Calculated properties

VTaB4 (Pmma) was studied in MACE-MPA-0 (machine-learned potential), where its lowest zone-center optical phonon frequency (negative if imaginary) equals 129.8 1/cm. Sn3S2Se4 (P3m1) was studied in PET-MAD-S 1.6+D3(BJ) (machine-learned potential), where its lowest zone-center optical phonon frequency (negative if imaginary) equals 20.78 1/cm. Cu2AgIn4 (R-3m) was studied in hybrid DFT (HSE06), where its lowest zone-center optical phonon frequency (negative if imaginary) equals 57.90 1/cm. Ag2BaGeSSe3 (P1) was studied in SevenNet-l3i5+D3(BJ) (machine-learned potential), where its lowest zone-center optical phonon frequency (negative if imaginary) equals 25.92 1/cm. Zn2Ag9Fe (P4/mmm) was studied in PET-OMat-S (machine-learned potential), where its lowest zone-center optical phonon frequency (negative if imaginary) equals 51.44 1/cm. Zn2TlCsSb2 (P-3m1) was studied in MACE-MPA-0 (machine-learned potential), where its lowest zone-center optical phonon frequency (negative if imaginary) equals 38.36 1/cm. CH3SiNO (Pnma) (at 2 GPa) was studied in r2SCAN+D3(BJ), where its lowest zone-center optical phonon frequency (negative if imaginary) equals 72.02 1/cm. Ag2Cu3Ni4 (Imm2) was studied in PET-OMat-S (machine-learned potential), where its lowest zone-center optical phonon frequency (negative if imaginary) equals 102.5 1/cm.